cubic Pb6GeO8 (F-43m, cubic) by HSE06 hybrid DFT => computed Eg (direct) 3.34 eV, computed band gap with SOC 3.03 eV
tetragonal Bi2O2Te (I4/mmm, tetragonal), Cl interstitial defect (Cl_i) by a hydrogen-like model (on r²SCAN's band mass) (remark: a hydrogen-like estimate) => donor level below the CBM 0.00 eV, distance of the deepest charge transition level from the closer band edge 0.00 eV
rhombohedral CrFe3Zn2O8(01-15) slab (R-3m, rhombohedral) by r²SCAN+U => specific surface energy 1.53 J m-2
monoclinic V12Zr12BC17 (C2/m, monoclinic), spin polarization neglected by r2SCAN meta-GGA => enthalpy of formation -0.79 eV/atom
YAP (AlYO3) by r2SCAN meta-GGA => fully quasi-harmonic mean linear thermal expansivity at T = 300 K computed with r2SCAN 7.1 ppm/°C, proportion of the positive part of the thermal expansion coefficient α at 300 K cancelled by phonons with Grüneisen parameter γ < 0, from the r2SCAN functional 0.00 % [experiment: linear thermal expansion coefficient 9 10⁻⁶/K (perovskite, single crystal)]
tetragonal SnHg2SiP4 (I-42m, tetragonal) by HSE06 hybrid DFT => magnetization M 0.00 μB per atom
corundum-type Ta2Mg4O9 (P-3c1, trigonal) by DD-r²SCANH with spin-orbit coupling => computed band-gap energy 7.29 eV
Cu4S3I (Pmn21) by r²SCAN+rVV10 => enthalpy of formation -0.25 eV/atom
monoclinic TaScO4 (C2/m, monoclinic) by r2SCAN meta-GGA => volume per atom 13.7 Å³/atom
cubic Al12Sr8O24TeSe(210) slab (P-43m, cubic) by r2SCAN meta-GGA => specific surface energy 1.34 J m-2
cubic SnZrSrBaO6 (F-43m, cubic) by r2SCAN meta-GGA => volume per atom 14.1 Å³/atom
gamma-Y2Si2O7 (P2_1/c, monoclinic), Ni interstitial defect (Ni_i) by r²SCAN, against HSE06's band edges => donor level below the CBM 2.71 eV, acceptor ionisation energy (EA − EV) 5.67 eV, distance of the deepest charge transition level from the closer band edge 2.97 eV
orthorhombic AlV5C2(011) slab (Immm, orthorhombic) by r2SCAN meta-GGA => specific surface energy 2.57 J m-2
Ba2In2O5 (Ima2) by HSE06 hybrid DFT => enthalpy of formation -2.11 eV/atom
orthorhombic Sn2In2CuAgS8 (Imm2, orthorhombic) by r2SCAN meta-GGA => shear modulus 28 GPa, Young's modulus 75 GPa
orthorhombic VLiRb2O4 (Cmc2_1, orthorhombic) by r2SCAN meta-GGA => shear modulus 10 GPa, Young's modulus 26 GPa